1. orthorhombic ZrHfGe2O8 in C222: SevenNet-0 (machine-learned potential) energy of formation -2.5 eV/atom